DFT results

According to r2SCAN+rVV10, trigonal Al1 N1 Sn1 in P3m1, trigonal has a density of 5.63 g/cm³, an energy above competing phases of 54 meV/atom, a cohesive energy of 5.07 eV/atom and a states at Fermi level of 0.15 per eV per atom.
According to r2SCAN meta-GGA, tetragonal Hf12 Ir49 Re3 in I4/mmm, tetragonal has a density of 20.87 g/cm³, an energy above competing phases of -5 meV/atom, a cohesive energy of 7.68 eV/atom and a states at Fermi level of 0.48 per eV per atom.
According to r2SCAN+U, monoclinic Cu1 Mn3 O4 in C2/m, monoclinic has a density of 4.84 g/cm³ and an energy above competing phases of 102 meV/atom.
At the r2SCAN+rVV10 level, monoclinic molybdenum oxide dichloride (MoOCl2) in C2/m, monoclinic shows a density of 4.01 g/cm³, an energy above competing phases of -15 meV/atom, a cohesive energy of 4.44 eV/atom and a states at Fermi level of 0.28 per eV per atom. In experiments on it, the density is 3.9 g/cm³ (monoclinic).
According to r2SCAN meta-GGA, Zn2WO5 in P-1 has a density of 6.74 g/cm³, an energy above competing phases of 29 meV/atom and a cohesive energy of 5.13 eV/atom.
At the r2SCAN meta-GGA level, monoclinic Mo2 S4 V1 in C2/m, monoclinic shows a density of 5.32 g/cm³, an energy above competing phases of 21 meV/atom and a cohesive energy of 4.95 eV/atom.
At the r2SCAN meta-GGA level, triclinic As4 Ba3 Mo2 in P-1, triclinic shows a density of 5.63 g/cm³, an energy above competing phases of 133 meV/atom, a cohesive energy of 4.05 eV/atom and a states at Fermi level of 0.24 per eV per atom.
According to r2SCAN+rVV10, monoclinic Ni1 Te5 Zn3 in Pm, monoclinic (non-spin-polarized) has a density of 6.14 g/cm³, a cohesive energy of 2.87 eV/atom and a states at Fermi level of 0.204 per eV per atom.
According to r2SCAN meta-GGA, SrSb2Te4 in Cmcm has a density of 5.76 g/cm³, an energy above competing phases of 84 meV/atom and a cohesive energy of 2.87 eV/atom.
At the r2SCAN meta-GGA level, 6H-BaTcO3 in P63/mmc shows a density of 6.93 g/cm³, an energy above competing phases of -73 meV/atom and a cohesive energy of 5.77 eV/atom.
According to r2SCAN+rVV10, monoclinic As2 Sn1 V1 in P21/m, monoclinic has a density of 6.57 g/cm³, an energy above competing phases of 53 meV/atom, a cohesive energy of 3.96 eV/atom and a states at Fermi level of 0.38 per eV per atom.
According to r2SCAN+rVV10, monoclinic As1 Nb1 O4 in P21/c, monoclinic (non-spin-polarized) has a density of 4.57 g/cm³ and a cohesive energy of 5.77 eV/atom.
At the r2SCAN meta-GGA level, tetragonal dicesium selenide (Cs2Se) in P42/mnm, tetragonal shows a density of 3.12 g/cm³, an energy above competing phases of 119 meV/atom and a cohesive energy of 2.46 eV/atom. In the lab, Cs2Se (phase not stated) shows a density of 4.39 g/cm³ (pycnometric) and a cohesive energy of 2.85 eV per atom (heats of formation).
According to r2SCAN meta-GGA, Hf2Sn4Nb2O13 in C2 has a density of 6.70 g/cm³, an energy above competing phases of 89 meV/atom and a cohesive energy of 6.10 eV/atom.
According to r2SCAN meta-GGA, orthorhombic Ga1 N3 Sc2 in Imm2, orthorhombic has a density of 4.80 g/cm³, an energy above competing phases of 126 meV/atom and a cohesive energy of 5.76 eV/atom.
At the r2SCAN meta-GGA level, monoclinic Cu1 Hg1 O5 S1 in C2/c, monoclinic shows a density of 6.14 g/cm³ and a cohesive energy of 3.69 eV/atom.